First-principles data

PET-MAD-S 1.6 (machine-learned potential) predicts that Re2N3F3 (C2, monoclinic) ([001] axis strained uniaxially by +1.5%) has an energy relative to the unstrained cell of 1.018 meV/atom and a uniaxial stress, positive in tension of 1.686 GPa.